DFT results

wurtzite CdSe in P63mc, (10-10) surface, 7.5 Å film / PBEsol / electron affinity 4.38 eV [expt.: CdSe (P63mc): electron affinity = 4.95 eV (approximate value)]
Br4 Hg1 Tl2 (001) in #12, 7.7 Å thick / HSEsol / electron affinity 3.00 eV
Pb3 Se5 Sn2, (010) thin film, ~9 Å thick ({100} of the parent cubic lattice) / r2SCAN / electron affinity 3.57 eV
Ba1 F6 Re1 (11-20) in #166, 3.7 Å thick / r2SCAN / electron affinity 3.21 eV
Mg1 P1 Se3, atomically thin sheet / r2SCAN+D3(BJ) / electron affinity 3.74 eV
Ca2 Lu1 O6 Sb1 (11-20) in #148, 8.6 Å thick / PBEsol / electron affinity 3.62 eV
Br1 H1 Hf1 Se1, atomically thin sheet / HSE06 (remark: doubtful) / electron affinity 3.73 eV
Ba3MgGe2 in Ibam, (010) surface, 7.7 Å film / HISS / electron affinity 1.64 eV
gamma-manganese dioxide (001) in #12, 19.6 Å thick / r2SCAN (remark: not the ground state) / electron affinity 7.01 eV [expt.: MnO2 (β, P42/mnm): electron affinity = 5.29 eV (pyrolytic, n-type, high vacuum after heat treatment)]
tetragonal barium peroxide (100) in #139, 3.8 Å thick / HSE06 / electron affinity 1.21 eV
Al1 As1 Ga1 N1 (110) in #17, 7.1 Å thick / LDA / electron affinity 4.33 eV
copper cadmium germanium sulfide (100) in #121, 10.9 Å thick / r2SCAN / electron affinity 5.00 eV
Ga2 In1 P2 Sb1 (010) in #8, 4.1 Å thick / SCAN+rVV10 / electron affinity 3.62 eV
Cs2CuAuBr6 in I4/mmm, (100) surface, 11.3 Å film / HISS+SOC / electron affinity 4.94 eV
Mo2 O11 Ta1 V1 in #160, atomically thin sheet, layer count 1 / vdW-DF-C09 (remark: doubtful) / electron affinity 7.09 eV
Pt3 S5 Te1 in #8, atomically thin sheet, layer count 1 / LDA (remark: doubtful) / electron affinity 4.36 eV
Al1 In4 Sb5 (100) in #119, 9.1 Å thick / BEEF-vdW / electron affinity 4.06 eV
FeOCl-type zirconium nitride chloride, atomically thin sheet, 2-layer / r2SCAN+D3(BJ) / electron affinity 4.50 eV
Mo1 Re1 Se6 Ta1 in #8, atomically thin sheet, 2-layer / r2SCAN+rVV10 (remark: doubtful) / electron affinity 4.30 eV
Hg3 Se4 Sn1 (110) in #31, 11.4 Å thick / HSE06 / electron affinity 3.54 eV
As5 Ga4 In1 (010) in #8, 6.1 Å thick / r2SCAN / electron affinity 4.66 eV
Al2 Ga3 In1 P6 (100) in #5, 11.7 Å thick / PBEsol+D3(BJ) / electron affinity 4.26 eV
Ga2 In3 P5 (100) in #119, 8.0 Å thick / v2-sregTM / electron affinity 4.03 eV
In5 P3 Sb2 (100) in #5, 9.7 Å thick / LDA / electron affinity 3.47 eV